We ran PBEsol on Sr3Sc2O5S (P4/mmm) (+1.5% biaxial strain in the (001) plane) and found that its energy relative to the unstrained cell is 5.149 meV/atom and its mean in-plane stress, positive in tension is 3.415 GPa.
When Cu2AgZn (P4/mmm) (on the lattice of Pd2AgZn) is calculated with LDA, the lowest optical phonon at the zone centre (negative if imaginary) is 95.65 cm⁻¹.
When Cd2SnHgS2Te2 (Cm) is calculated with HSE06, the density of states within about 0.4 eV of the Fermi level is 0.058 states/eV per atom.
When V2C (R-3m) (on the lattice of Mo2C) is calculated with GAM, the lowest optical phonon at the zone centre (negative if imaginary) is 197.4 cm⁻¹.
We ran r²SCAN on Nb3MoO6 (R3) and found that its lowest optical phonon at the zone centre (negative if imaginary) is -155.4 cm⁻¹.
When Pd5Pt3Si4 (I-42m) is calculated with r²SCAN, the density is 11.09 g/cm³, the mean distance to the nearest neighbour is 2.460 Å, the lattice constant a is 5.601 Å, the lattice constant c is 11.74 Å, the mean distance from Pt to its 10 nearest neighbours is 2.692 Å and the mean distance from Pd to its 10 nearest neighbours is 2.694 Å.
When AlP (P4_2/mnm) (+3% biaxial strain in the (100) plane, other dimensions held) is calculated with SG4 (remark: without LO-TO splitting), the highest zone-center phonon frequency is 424 cm⁻¹.
When RbLaIn2Br6 (R3) is calculated with PBEsol, the lowest optical phonon at the zone centre (negative if imaginary) is 30.53 cm⁻¹, the mean electronic relative permittivity is 3.799, the long-wavelength refractive index (mean over directions) is 1.949 and the birefringence (extraordinary less ordinary index) is -0.039.
When Al4NP3 (P-4m2) is calculated with PBEsol, the formation energy is -0.63 eV per atom.
We ran HSE06 on La2Y2Ge2O (I4/mmm) (on the lattice of La2Y2Sn2O) (remark: doubtful: the average over energy may be far from the value at the Fermi level itself, and can even change the other way) and found that its density of states within about 0.2 eV of the Fermi level is 0.857 states/eV per atom.
When BaNiO2 (Cmcm) (+3.6% shear strain between [001] and [010]) is calculated with PET-OMat-S (machine-learned potential), the energy relative to the unstrained cell is 1.859 meV/atom and the shear stress is 0.996 GPa.
When ZrNb2Mo (Cmmm) is calculated with HSE06, the calculated band gap is 0.00 eV.